Within r2SCAN+rVV10, wurtzite ZnO with aluminum substituted on 8.33% of cation sites and a compensating cation-vacancy concentration of 4.17% of cation sites (σ = 0, monodomain, single SQS configuration, Zn42Al4O48) is found to have a clamped-ion piezoelectric stress constant e33 of -0.61 C/m², an internal-strain contribution to the piezoelectric constant e33 of 1.94 C/m² and a clamped-ion elastic constant C33 of 315 GPa.

Dissolved Li in hexagonal Ti5Si3 (pentatitanium trisilicide) (P63/mcm, no. 193) (chemical-potential range limited by precipitation of the pure elements or by vacancies forming spontaneously, without other compounds as competing phases) was studied in r²SCAN (remark: this method missed its lab check), where its activation energy for Ti-vacancy-mediated diffusion at equilibrium under Ti-rich conditions, referenced to the most stable site equals 5.45 eV and its Q (V_Ti mechanism, equilibrium, Si-rich, from the most stable site) equals 4.04 eV.

Within r2SCAN+rVV10//rev-vdW-DF2, the reaction IrO(hfac)* → IrO* + hfac* on Ir(211) (hfac: hexafluoroacetylacetonate) (remark: the same calculation in rev-vdW-DF2 missed its lab check; the saddle is mainly another motion than the bond's breaking) is found to have a reaction barrier measured from the adsorbed reactant of 0.59 eV.

a self-supporting (110)-cut sheet of tetragonal anatase (I41/amd) TiO2 made up of 8 layers of cations (pristine surface) was studied in one-shot HSE06 on r2SCAN+rVV10 orbitals and geometries (remark: not checked against measurements; one-shot gaps come out too wide in this compound; the k-mesh can miss a band edge), where its mean electron affinity of the two faces equals 3.52 eV and its theoretical VBM–CBM gap (counting any surface states) equals 4.5 eV.